We ran r2SCAN with HSE06 band edges on a W substitutional on Ga in wurtzite GaN in P6₃mc, hexagonal (remark: an unsure finite-size correction; such peaks were too low in GaN) and found that its emission peak energy for radiative electron capture in charge state +3 is 1.20 eV.

We ran r2SCAN+rVV10 on the etch step (*Si)(*SiF)2SiF + HF(g) → (*SiF)2SiF2 + *SiH (HF breaking the Si-Si back bond) on F-terminated Si(110) (one F per surface Si atom) (A_cell = 1.25 nm²) (remark: its k-points omit Γ, so the gap may be too wide) and found that its E_HOMO (slab, before reaction, vs. vacuum) is -7.01 eV and its lowest unoccupied orbital energy of the initial slab on the absolute vacuum scale is -5.02 eV.

We ran DFT-r2SCAN on an In atom (bonded to 5 O; 2.55 Å from the defect) at interstitial H (charge +1; as a hydroxyl; nearest metals Ga at 2.3 Å, Zn at 2.5 Å, Zn at 2.5 Å, In at 2.6 Å and Zn at 2.7 Å) in InGaZnO₄ with an amorphous structure (remark: not checked against measurements; a learned potential made the glass; without the cell's charged background, about 0.2 eV higher per unit of positive charge; with the core hole its sign may differ) and found that its initial-state indium 1s core-electron binding energy minus its mean value in the film without defects is 0.32 eV and its initial-state In 1s core-level shift (CLS) from the same atom's binding energy in the pristine structure is 0.21 eV.

We ran DD-PBE0 on HSE06 geometries on interstitial Ti in monoclinic HfO2 in P21/c (charge -1, spin 1/2, about C1 symmetry, nucleus: Ti with 6 O at 2.05 to 2.64 Å and 3 Hf at 2.51 to 2.79 Å, part of the defect and with the most spin) (remark: transition-metal guests' couplings missed their lab check; much of the isotropic part may be the PAW potential's error; the orbital term is left out, and may be large) and found that its ⁴⁷Ti Fermi contact term a_iso is -15.9 MHz.

When substitutional Cl on the Ni sublattice at the Σ5 (310)/[001] STGB in fluorite NiSi₂ (one segregated atom for every 0.92 nm² of boundary) is calculated with RPBE (remark: not checked against measurements; a lower, rearranged form isn't counted; the fracture surfaces are metastable; the cut leaves faces that lie above the crystal's plain ones), the change in Griffith work of interfacial separation per solute atom (Rice-Wang, negative if embrittling), solute at the energetically preferred site on either fracture surface is -3.43 eV.

When gaseous MgCp2 (name: bis(cyclopentadienyl)magnesium) is calculated with ωB97M-V//ωB97X-D3(BJ) (remark: not checked against measurements; the ion is at best metastable), the electron affinity (adiabatic) is -0.42 eV and the VDE of the anion is 0.97 eV.

When an O atom (bonded to 2 Si at 1.64 to 1.66 Å with an angle of 138°; 2.1 Å into the amorphous SiO2 from the interface) in a stack of SiO₂/Si₃N₄ (model 2) is calculated with PBEsol ΔSCF on HSE06 geometries (remark: atoms' shifts narrowly missed their lab check; one small model of the interface), the oxygen 1s binding energy minus its average over the interior of the amorphous SiO₂ layer is -0.24 eV, the initial-state contribution to the O 1s core-level shift relative to the mean line inside the amorphous SiO₂ is 0.05 eV and the O 1s binding-energy shift due to final-state effects (reference: average line inside the amorphous SiO₂ film) is -0.29 eV.

When an As substitutional on Zn in wurtzite ZnO in P6₃mc, hexagonal (defects of charge +3 at 1 × 10²⁰ cm⁻³, no scattering by free electrons or holes) is calculated with HSE06 (partly with r2SCAN force constants) + T-matrix and Boltzmann transport (remark: the same calculation in r2SCAN missed its lab check on dopants that give free carriers; the defect's scattering is probably a little low), the average phonon-defect scattering rate at 1.5 THz due to force-constant changes only is 6.4 ns⁻¹, the average phonon-defect scattering rate at 2 THz due to force-constant changes only is 59 ns⁻¹, the average phonon-defect scattering rate at 3 THz due to force-constant changes only is 130 ns⁻¹ and the average phonon-defect scattering rate at 4 THz due to force-constant changes only is 120 ns⁻¹.

We ran PBE0-D3(BJ)//ωB97X-D3(BJ) on gaseous VCp2⁺ (triplet, cation of: bis(cyclopentadienyl)vanadium) (remark: the singlet is spin-contaminated, so the true gap is probably about twice this) and found that its E(singlet) − E(triplet) is 0.37 eV.

When an interstitial Si atom in zinc-blende InAs (defects of charge +2 at 1 × 10²⁰ cm⁻³, no scattering by free electrons or holes) is calculated with PBEsol (partly with r2SCAN force constants) + T-matrix and Boltzmann transport (remark: the same calculation in r2SCAN missed its lab check on dopants that give free carriers; the defect's scattering is probably a little low; the host's gap nearly or wholly closes in this functional), the average inverse relaxation time for phonon-defect scattering at 0.5 THz is 0.037 ns⁻¹, the average inverse relaxation time for phonon-defect scattering at 1 THz is 4.1 ns⁻¹, the average inverse relaxation time for phonon-defect scattering at 1.5 THz is 65 ns⁻¹ and the average inverse relaxation time for phonon-defect scattering at 2 THz is 78 ns⁻¹.

When Ru(hfac)2(CO) adsorbed on Ru(0001) (hfac: hexafluoroacetylacetonate) is calculated with rev-vdW-DF2 (remark: this method missed its lab check), the energy of formation from Ru(s), CH₄(g), H₂O(g), HF(g) and H₂(g) is 17.39 eV.

We ran rev-vdW-DF2 on CCHCHCCHCC adsorbed on Rh(211) (remark: this method missed its lab check) and found that its energy of formation from CH₄(g) and H₂(g) is 7.07 eV.